Formula; Symmetry; System; Theory; Density of states within about 0.2 eV of the Fermi level [states/eV per atom]
RhPt2Ga2; P-3m1; (11-20) surface, 8.2 Å film; mTASK; 0.420
rhombohedral Ba₂Pd₆GaAl (112̄0); R3̄; 13.3 Å thick film; GGA-PBEsol; 0.430